Computed values

Fr8Hg2As3P (Pm)
functional: r2SCAN+D4+SOC
remark: doubtful: it includes the strain energy of another functional's geometry
formation energy referenced to the R-3m phases of Fr4HgP2 and Fr4HgAs2: 0.411 meV per atom

HgFr4AsP (No. 11)
functional: SCAN+rVV10
remark: doubtful: it includes the strain energy of another functional's geometry
formation energy referenced to the R-3m phases of Fr4HgP2 and Fr4HgAs2: 0.652 meV per atom